Simulation summary

Ir4 V3 Zn1 (P4/mmm) | r2SCAN meta-GGA | density of electronic states at ε$_F$ 0.62 per eV per atom
Al1 La3 Ni3 (Cmcm) | r2SCAN meta-GGA | density of electronic states at ε$_F$ 0.80 per eV per atom
Au1 C2 Y4 (Cmcm) | r2SCAN meta-GGA | density of electronic states at ε$_F$ 0.47 per eV per atom
Ca4Hg3Cd (R-3m) | r2SCAN meta-GGA | density of electronic states at ε$_F$ 0.58 per eV per atom
Ca3Pd2Al9 (Immm) | r2SCAN meta-GGA | density of electronic states at ε$_F$ 0.32 per eV per atom
Bi3 Rh1 Sr1 (Pmn2$_1$) | r2SCAN+rVV10 | density of electronic states at ε$_F$ 0.54 per eV per atom
Ag2 Sc3 Zn3 (P-62m) | r2SCAN meta-GGA | density of electronic states at ε$_F$ 0.75 per eV per atom
Al1 Cu3 (Immm) | r2SCAN meta-GGA | density of electronic states at ε$_F$ 0.30 per eV per atom
Am1 Cu1 Fr1 S3 (Cmcm) | r2SCAN+rVV10 | density of electronic states at ε$_F$ 0.41 per eV per atom
In1 La1 Sn1 Y1 (Amm2) | r2SCAN meta-GGA | density of electronic states at ε$_F$ 0.62 per eV per atom
Al1 Ir1 O6 Pt1 (P-31c) | r2SCAN meta-GGA | density of electronic states at ε$_F$ 0.33 per eV per atom
Sc8Ag (I4/mmm) | r2SCAN meta-GGA | density of electronic states at ε$_F$ 1.03 per eV per atom
Mn1 Ta3 (P4/mmm) | r2SCAN meta-GGA | density of electronic states at ε$_F$ 0.61 per eV per atom
orthorhombic WTe$_2$ | r2SCAN+rVV10 | density of electronic states at ε$_F$ 0.13 per eV per atom
Sr2Ag17 (R-3m) | r2SCAN meta-GGA | density of electronic states at ε$_F$ 0.25 per eV per atom
Mg3 Ni1 Sr1 (Pm-3m) | r2SCAN meta-GGA | density of electronic states at ε$_F$ 0.49 per eV per atom
In1 Zn1 Zr1 (Amm2) | r2SCAN meta-GGA | density of electronic states at ε$_F$ 0.43 per eV per atom
Cr6 Ir5 Rh1 (Immm) | r2SCAN meta-GGA | density of electronic states at ε$_F$ 1.24 per eV per atom
Pt8Ge2B (C2/m) | r2SCAN meta-GGA | density of electronic states at ε$_F$ 0.35 per eV per atom
Ag1 O6 Pt1 Sr2 (P2$_1$/c) | r2SCAN meta-GGA | density of electronic states at ε$_F$ 0.44 per eV per atom
Mg1 Ni14 W1 (P4/mmm) | r2SCAN meta-GGA | density of electronic states at ε$_F$ 0.92 per eV per atom
Sc4PSe3 (Cmmm) | r2SCAN meta-GGA | density of electronic states at ε$_F$ 0.47 per eV per atom
Ag2 Ca1 La3 (Pmc2$_1$) | r2SCAN meta-GGA | density of electronic states at ε$_F$ 1.08 per eV per atom
Ca2Ni6P3 (P-62m) | r2SCAN meta-GGA | density of electronic states at ε$_F$ 0.40 per eV per atom
Bi2Te (P-3m1) | r2SCAN+rVV10 | density of electronic states at ε$_F$ 0.042 per eV per atom
C3 Mo2 Sb3 Ti4 (C2/c) | r2SCAN meta-GGA | density of electronic states at ε$_F$ 0.45 per eV per atom
LiTi2CoIr2Al2 (P-4m2) | r2SCAN meta-GGA | density of electronic states at ε$_F$ 0.59 per eV per atom
Bi1 La5 Ni2 (I4/mcm) | r2SCAN meta-GGA | density of electronic states at ε$_F$ 0.89 per eV per atom
La2Zn3Sn6 (Cmcm) | r2SCAN meta-GGA | density of electronic states at ε$_F$ 0.24 per eV per atom
Ag1 La1 Ni1 Sn2 (P4/nmm) | r2SCAN meta-GGA | density of electronic states at ε$_F$ 0.38 per eV per atom
Po (R-3m) | r2SCAN+rVV10 | density of electronic states at ε$_F$ 0.56 per eV per atom
Ag3 Ca4 Zn1 (Pmm2) | r2SCAN meta-GGA | density of electronic states at ε$_F$ 0.55 per eV per atom